First-principles data

According to ωB97M-V/SMD//B3LYP-D4 with no outer waters, the aqueous half-reaction [TiF5(OH)]²⁻ + H⁺ + e⁻ ⇌ [TiF5(H2O)]²⁻ (remark: this method missed its lab check; the method's mean absolute error on like measurements is 0.49 V) has a standard reduction potential vs SHE of -0.48 V. At the PBE0-D3(BJ)/SMD//B3LYP-D4 with 12 explicit outer waters level, the aqueous half-reaction [Ni(H2O2)(O2)(H2O)4]⁺ + e⁻ ⇌ [Ni(HO2)2(H2O)4] (ligand, in any protonation state: peroxide) (remark: the method's mean absolute error on like measurements is 0.19 V; a ligand is largely a radical, so the oxidation state is only formal) shows a standard reduction potential vs SHE of 0.60 V. At the ωB97M-V/SMD//B3LYP-D4 with no outer waters and a literature proton hydration energy level, the aqueous half-reaction [WO3F(OH)]²⁻ + H2O + e⁻ ⇌ [WO2F(OH)3]³⁻ (remark: this method missed its lab check; the method's mean absolute error on like measurements is 0.49 V) shows a standard reduction potential vs SHE of -2.19 V. According to PBE0-D3(BJ)/SMD//B3LYP-D4 with 12 explicit outer waters, the one-electron reduction of [WOF3(H2O)2] to [WF3(OH)(H2O)2] in water with uptake of one H⁺ (remark: the method's mean absolute error on like measurements is 0.19 V) has a standard reduction potential vs SHE of -0.78 V. According to PBE0-D3(BJ)/SMD//B3LYP-D4 with no outer waters and a literature proton hydration energy, the electrode reaction [Ni(NH3)3(H2O)3]³⁺ + e⁻ ⇄ [Ni(NH3)3(H2O)3]²⁺ (aqueous) (remark: the same calculation in ωB97M-V/SMD missed its lab check; the method's mean absolute error on like measurements is 0.38 V) has a standard reduction potential vs SHE of 2.29 V. According to ωB97M-V/SMD//B3LYP-D4 with no outer waters and a literature proton hydration energy, the half-cell reaction [Cu(C3H6NO2)(H2O)4]⁺(aq) + e⁻ ⇌ [Cu(C3H6NO2)(H2O)](aq) + 3 H2O in water (ligand, in any protonation state: β-alaninate) (remark: this method missed its lab check; the method's mean absolute error on like measurements is 0.49 V) has a standard reduction potential vs SHE of 0.31 V.